DFT results

Q: What does TM give for TaAgCu (P4/nmm) (remark: doubtful: it includes the strain energy of another functional's geometry)?
A: The enthalpy of formation is 0.1 eV per atom.

Task: estimate the SCAN result for Na₂LaRuO₆ (No. 225).
Answer: enthalpy of formation -1.8 eV per atom